Calculations on the reaction Si2H6(g) + H* → SiH3* + SiH4(g) (exchange with a surface group; the molecule's Si atom gives one of its own H atoms to the leaving group, and takes the surface's) at a surface Sn atom next to Ge on hydrogen-terminated Ge(001)-2×1 surface (2.56 nm² slab cell) with HSE06-D3(BJ)//r2SCAN+rVV10 (remark: not checked against measurements) yield an activation barrier (from the adsorbed state) of 1.91 eV, a transition-state energy (relative to the separated reactants) of 1.37 eV, a reverse barrier (from the adsorbed products) of 2.17 eV and an overall barrier (largest rise from any state to a later one, desorption included) of 1.91 eV.
With r2SCAN on HSE06 geometries, we obtain for a N–Cl defect pair (N_{C}–Cl_{C}) in 4H-carborundum (4H polytype, charge -1, spin 1/2, on the hexagonal site of C and the hexagonal site of C, about C1 symmetry, nucleus: C with 4 Si at 1.88 to 1.89 Å, 4.42 Å from the atom with the most spin) a net spin on the atom (in its Voronoi cell) of 0.016 electrons.
With r2SCAN, we obtain for a substitutional Tc impurity at the Ga site in GaAs (gallium(III) arsenide) (μ_tot(q = +1) = 1 μB, μ_tot(q = 0) = 0 μB) (remark: this method missed its lab check) a transition level above valence band (+1/0) of 0.04 eV and a transition level below conduction band (+1/0) of 0.92 eV.
Calculations on the reaction SiClI* → SiI* + Cl* on Ni/Si-terminated NiSi(010) (axes b < a < c) with rev-vdW-DF2 (remark: not checked against measurements) yield a reaction energy (each species adsorbed separately) of -0.17 eV.